Within r2SCAN-L, Al3IrTa2 (No. 194) is found to have an E_f of -0.6 eV per atom. AlCoTi2 (No. 139) was studied in PET-OMat-S (machine-learned potential), where its E_f equals -0.4 eV per atom. BiHPbZn (No. 156) was studied in PET-OMat-S (machine-learned potential), where its E_f equals 0.2 eV per atom. FeIr4La2Pb3 (No. 115) was studied in HSE, where its E_f equals -0.3 eV per atom. Within GGA-PBEsol, ordered Hf1.5Zr0.5InC (No. 164) (P-3m1 order with 0% unlike pairs) is found to have an E_f of -0.8 eV per atom. C3GeNb4 (No. 194) was studied in r²SCAN, where its E_f equals -0.7 eV per atom. InNi12Si3 (No. 123) was studied in SevenNet-0 (machine-learned potential), where its E_f equals -0.4 eV per atom. Ag3Al2CoCu6 (No. 8) was studied in GGA-PBEsol, where its E_f equals 0.0 eV per atom.